Computed values

We ran DFT (PBE) on SnGeSb2Te5 (space group Cm) and found that its average distance d_avg from Te to the 4 nearest atoms is 3.070 angstrom.
We ran DFT (PBEsol) on Cd6Te5Se (space group Cm, no. 8) and found that its average distance d_avg from Te to the 4 nearest atoms is 2.806 angstrom.
We ran r2SCAN meta-GGA on Cd2Zn4S3Te2Se (space group Cm) and found that its average distance d_avg from Te to the 4 nearest atoms is 2.668 angstrom and its average distance d_avg from Se to the 4 nearest atoms is 2.565 angstrom.
When Li4TeSeO8 (space group Amm2, no. 38) is calculated with DFT (PBEsol), the average distance d_avg from Te to the 4 nearest atoms is 1.836 angstrom.
We ran r2SCAN meta-GGA on TiSn3S4Te3Se (space group Cm, no. 8) and found that its average distance d_avg from Te to the 4 nearest atoms is 3.019 angstrom and its average distance d_avg from Se to the 4 nearest atoms is 2.895 angstrom.
When Cd3Zn3Se3Te2S (space group Cm, no. 8) is calculated with DFT (PBEsol), the average distance d_avg from Te to the 4 nearest atoms is 2.675 angstrom and the average distance d_avg from S to the 4 nearest atoms is 2.411 angstrom.